Simulation summary

VCo2Cu [Fm-3m] was studied in r²SCAN, where its unscreened plasma energy of free electrons equals 3.45 eV, its lowest plasmon equals 6.83 eV, its sunlight absorbed by an opaque piece equals 38 %, its daylight through a 10 nm film equals 9 % and its mean interband ε2 from 800 to 2500 nm equals 37.

hexagonal TiMn6Ge6 [P6/mmm, hexagonal] was studied in r²SCAN, where its unscreened plasma energy of free electrons equals 2.99 eV, its least unscreened plasma energy over polarisations equals 2.48 eV, its lowest plasmon equals 18.90 eV, its sunlight absorbed by an opaque piece equals 45 %, its daylight through a 10 nm film equals 20 % and its width of hyperbolic range equals 0.00 eV.